First-principles data

NaTaS3 in Amm2 / PET-OMat-S (machine-learned potential) / lowest optical phonon frequency at Γ (imaginary shown as negative) -54.90 cm⁻¹
SnSi7 in P-43m, no. 215 / DFT (LDA) / lowest optical phonon frequency at Γ (imaginary shown as negative) 97.35 cm⁻¹
titania (TiO2) in Pnma, no. 62, strained +0.75% in shear between [100] and [010] / DFT (r2SCAN) / lowest optical phonon frequency at Γ (imaginary shown as negative) 30.02 cm⁻¹ / orientationally averaged electronic relative permittivity ε_r,∞ 3.997 / static refractive index n(0) averaged over directions 1.999; vs experiment: unstrained TiO2 (phase not stated): refractive index = 2.9 (at 488 nm, 298 K); unstrained TiO2 (rutile, P42/mnm): electronic permittivity = 7.37 (weighted mean over directions)
AuAgZn2 in Fm-3m / PBE+D3 / lowest optical phonon frequency at Γ (imaginary shown as negative) 84.83 cm⁻¹
C15 Ni2La, ε_biax = +1% in the (111) plane / MACE-MPA-0 (machine-learned potential) / lowest optical phonon frequency at Γ (imaginary shown as negative) 88.25 cm⁻¹
HfZr2NbSe8 in Pmm2 / SevenNet-l3i5 (machine-learned potential) / lowest optical phonon frequency at Γ (imaginary shown as negative) -31.37 cm⁻¹
Na3Cl2Br in I4/mmm, no. 139, ε_biax = +3% in the (110) plane / DFT-PBEsol / lowest optical phonon frequency at Γ (imaginary shown as negative) 56.15 cm⁻¹ / orientationally averaged electronic relative permittivity ε_r,∞ 2.644 / static refractive index n(0) averaged over directions 1.626
sodium indate (NaInO2) in R-3m, no. 166, ε_biax = +2.4% in the (0001) plane / DFT-PBE (remark: doubtful) / lowest optical phonon frequency at Γ (imaginary shown as negative) 131.9 cm⁻¹